Simulation summary

With PBEsol, we obtain for amorphous Mo54N36O10 (melt-quenched) (remark: not fully relaxed; a learned potential made the glass) a minimum O–O interatomic distance of 2.41 Å, a minimum O–N nearest-neighbour separation of 2.40 Å, a minimum O–Mo nearest-neighbour separation of 1.92 Å, a minimum N–N interatomic distance of 2.47 Å, a minimum N–Mo nearest-neighbour separation of 1.84 Å and a minimum Mo–Mo interatomic distance of 2.39 Å.